Calculated properties

## Hf4IrAs [P4/mcc]
PBEsol results
average DOS within approximately ±0.4 eV of the Fermi level: 0.821 states/eV per atom

## CePd2Al3 [No. 191], Si substituting for Al, 11.1% Si doping
PBEsol results
largest local magnetic moment (spin contribution): 0.363 μ_B

## W4Mo4SeSTe14 [No. 1]
HSE06 results
remark: doubtful: it includes the strain energy of another functional's geometry
energy of mixing ΔE_mix (reference states: W2Mo2SeTe7 and W2Mo2STe7, both in space group Cm): -0.565 meV atom⁻¹

## Pb7S5SeTe [No. 44], neutral Se self-interstitial, calculated in a cell of 28 atoms
B3LYP results
remark: doubtful: the k-mesh, or the interpolation on it, may be too coarse
theoretical highest occupied to lowest unoccupied eigenvalue gap: 0.167 eV

## B4PAsSb2 [No. 160]
PBEsol results
bulk modulus B: 124 GPa

## K3ScV2O8 [No. 164], Ba substituting for K (12-fold site), 16.7% Ba doping
PBEsol results
remark: doubtful: the moment doesn't fit the electron count, so bands are partly filled on this k-mesh
total spin magnetic moment of the cell: 0.628 μ_B
largest local magnetic moment (spin contribution): 0.133 μ_B

## Sn4SbP2 [No. 166], (11-20) facet, 10.2 Å thick layer
HISS results
vacuum work function: 4.41 eV

## Mo2SSe3 [No. 25], neutral Se vacancy (site 3 of 3), calculated in a cell of 48 atoms
r²SCAN+rVV10 results
theoretical maximum gap around the Fermi energy: 0.747 eV
theoretical highest occupied to lowest unoccupied eigenvalue gap: 0.747 eV

## PdPtNi4B2 [No. 6]
HSE06 results
theoretical E_g: 0.00 eV

## Bi2Te3-type indium sesquitelluride, Ta substituting for In, 12.5% Ta doping
optB88-vdW results
average DOS within approximately ±0.4 eV of the Fermi level: 0.361 states/eV per atom

## ScAl2N3 [P3m1], neutral Sc-on-Al antisite (site 3 of 4), 48-atom cell, from the pure elements
HSE06 results
remark: doubtful: it includes the strain energy of another functional's geometry
E_form: -0.40 eV

## Ba3Ca [P4/mmm], (110) surface, 16.9 Å film
HSE06 results
vacuum work function: 2.44 eV

## In4P3Sb, (11-20) film, about 11 Å thick ({110} on the underlying cubic axes), with As for the outermost Sb
HSE06 results
theoretical minimum vertical band gap: 1.414 eV

## VPd2Cu [P4/mmm], (110) surface, 7.7 Å film
r2SCAN results
average DOS within approximately ±0.2 eV of the Fermi level: 0.826 states/eV per atom

## MnP-type zirconium monotelluride [No. 62], (110) facet, 8.3 Å thick layer
v2-sregTM results
vacuum work function: 3.89 eV

## Cd2HgTe3 [No. 31], (100) facet, 9.2 Å thick layer
optB88-vdW results
E_vac − E_CBM: 4.05 eV

## V3CoGaSe8 [No. 160]
MS-PBEl results
largest local magnetic moment (spin contribution): 1.460 μ_B

## In7GaSe5S3 [No. 156], Sb substituting for S (site 3 of 3), substituted fraction x = 1/12
r²SCAN50 results
remark: doubtful
theoretical maximum gap around the Fermi energy: 1.970 eV

## Au3Ag2 [I4/mmm]
PBEsol results
remark: without LO-TO splitting
ω_max(Γ): 162 cm-1

## Ta2VO6 [No. 136], Bi substituting for vanadium, substituted fraction x = 1/4
r2SCAN results
remark: not the ground state; doubtful: the moment doesn't fit the electron count, so bands are partly filled on this k-mesh
total spin magnetic moment of the cell: 8.852 μ_B
largest local magnetic moment (spin contribution): 2.263 μ_B

## Hf5TiN5 [No. 12], (100) facet, 9.4 Å thick layer
r²SCAN+SOC results
vacuum work function: 3.37 eV

## Sr2CaPbSe4 [No. 10]
PBEsol results
Debye temperature derived from elastic moduli: 251.5 K

## Ca3InO [No. 221], Na substituting for Ca, 8.33% Na doping
HSE06 results
average DOS within approximately ±0.4 eV of the Fermi level: 0.356 states/eV per atom

## ZrTiGe2O8 [P2], neutral Ge vacancy (site 2 of 2), 24-atom cell
r2SCAN results
total spin magnetic moment of the cell: 4 μ_B
largest local magnetic moment (spin contribution): 0.719 μ_B

## PdNiSn [No. 189], (10-10) facet, 12.2 Å thick layer
PBEsol results
surface energy per unit area: 1.57 J m⁻²

## SrCa5Zn4 [P4/mmm]
PBEsol results
bulk modulus B: 28 GPa

## CsRbK2Cl4 [No. 10], neutral Rb-on-Cs antisite, 32-atom supercell, referenced to the pure elements
MACE-MPA-0+D3(BJ) (machine-learned potential) results
E_form: -0.03 eV

## ZrVO4 [C2/m]
r2SCAN results
largest local magnetic moment (spin contribution): 0.794 μ_B

## CdSnAsSb [No. 9], (010) facet, 4.5 Å thick layer
r2SCAN results
ionisation energy: 5.24 eV

## Zn3S2Te [P63mc]
PBEsol results
bulk modulus B: 65 GPa

## Ti4SiC2Sb [No. 187], neutral Si-on-C antisite, calculated in a cell of 32 atoms
LDA results
average DOS within approximately ±0.4 eV of the Fermi level: 0.521 states/eV per atom

## ZrTaV2Ge2 [P4mm], Hf substituting for Zr, 1 in 4
mBEEF results
remark: doubtful: it includes the strain energy of another functional's geometry
substitution energy: 0.17 eV